DFT results

* Zr2CAs (P63/mmc): r2SCAN states at the Fermi level per eV per atom of its element (Zr 4d) 0.78, states at the Fermi level per eV per atom of its element (C 2p) 0.13, states at the Fermi level per eV per atom of its element (As 4s) 0.011, states at the Fermi level per eV per atom of its element (As 4p) 0.29
* La3Rh3Ga (Cmcm, no. 63): r2SCAN states at the Fermi level per eV per atom of its element (La 5d) 0.50, states at the Fermi level per eV per atom of its element (La 4f) 0.048, states at the Fermi level per eV per atom of its element (Rh 4d) 0.24, states at the Fermi level per eV per atom of its element (Ga 4s) 0.039, states at the Fermi level per eV per atom of its element (Ga 4p) 0.39
* Ag5Sn3 (Cmcm): r2SCAN states at the Fermi level per eV per atom of its element (Ag 4d) 0.057, states at the Fermi level per eV per atom of its element (Sn 5s) 0.076, states at the Fermi level per eV per atom of its element (Sn 5p) 0.60
* VMoRu2 (P4/mmm, no. 123): r2SCAN states at the Fermi level per eV per atom of its element (V 3d) 0.55, states at the Fermi level per eV per atom of its element (Mo 4d) 0.53, states at the Fermi level per eV per atom of its element (Ru 4d) 0.43
* Ba2SrSbO6 (Fm-3m, no. 225): r2SCAN states at the Fermi level per eV per atom of its element (Ba 5d) 0.064, states at the Fermi level per eV per atom of its element (Sr 4d) 0.019, states at the Fermi level per eV per atom of its element (Sb 5s) 0.00, states at the Fermi level per eV per atom of its element (Sb 5p) 0.005, states at the Fermi level per eV per atom of its element (O 2p) 0.89
* Fe4Co5 (I4/mmm, no. 139): r2SCAN states at the Fermi level per eV per atom of its element (Fe 3d) 0.40, states at the Fermi level per eV per atom of its element (Co 3d) 0.59
* Ni2CoS3 (P3m1, no. 156): r2SCAN states at the Fermi level per eV per atom of its element (Ni 3d) 0.72, states at the Fermi level per eV per atom of its element (Co 3d) 0.20, states at the Fermi level per eV per atom of its element (S 3p) 0.35
* V12WSn3 (Pmmm): r2SCAN states at the Fermi level per eV per atom of its element (V 3d) 1.21, states at the Fermi level per eV per atom of its element (W 5d) 0.32, states at the Fermi level per eV per atom of its element (Sn 5s) 0.016, states at the Fermi level per eV per atom of its element (Sn 5p) 0.12
* ordered NiGa0.5Al0.5 (Fm-3m, no. 225): r2SCAN states at the Fermi level per eV per atom of its element (Ni 3d) 0.48, states at the Fermi level per eV per atom of its element (Ga 4s) 0.048, states at the Fermi level per eV per atom of its element (Ga 4p) 0.26, states at the Fermi level per eV per atom of its element (Al 3p) 0.21
* Ca2Zn3Ga (Cm, no. 8): r2SCAN states at the Fermi level per eV per atom of its element (Ca 3d) 0.47, states at the Fermi level per eV per atom of its element (Zn 3d) 0.006, states at the Fermi level per eV per atom of its element (Ga 4s) 0.025, states at the Fermi level per eV per atom of its element (Ga 4p) 0.37
* VNi2Pt5 (Pbam): r2SCAN states at the Fermi level per eV per atom of its element (V 3d) 1.20, states at the Fermi level per eV per atom of its element (Ni 3d) 1.35, states at the Fermi level per eV per atom of its element (Pt 5d) 0.66
* Cu8Au3 (C2/m): r2SCAN states at the Fermi level per eV per atom of its element (Cu 3d) 0.10, states at the Fermi level per eV per atom of its element (Au 5d) 0.078
* Y8Ga3Te4Se (R-3m): r2SCAN+rVV10 states at the Fermi level per eV per atom of its element (Y 4d) 0.57, states at the Fermi level per eV per atom of its element (Ga 4s) 0.002, states at the Fermi level per eV per atom of its element (Ga 4p) 0.64, states at the Fermi level per eV per atom of its element (Te 5s) 0.003, states at the Fermi level per eV per atom of its element (Te 5p) 0.067, states at the Fermi level per eV per atom of its element (Se 4p) 0.023
* BaAgZn3 (Fmm2, no. 42): r2SCAN states at the Fermi level per eV per atom of its element (Ba 5d) 0.99, states at the Fermi level per eV per atom of its element (Ag 4d) 0.032, states at the Fermi level per eV per atom of its element (Zn 3d) 0.005
* Ba4LaMg5 (P4/mmm, no. 123): r2SCAN states at the Fermi level per eV per atom of its element (Ba 5d) 1.01, states at the Fermi level per eV per atom of its element (La 5d) 1.30, states at the Fermi level per eV per atom of its element (La 4f) 0.12
* La2Pd (Pnma, no. 62): r2SCAN states at the Fermi level per eV per atom of its element (La 5d) 1.11, states at the Fermi level per eV per atom of its element (La 4f) 0.11, states at the Fermi level per eV per atom of its element (Pd 4d) 0.20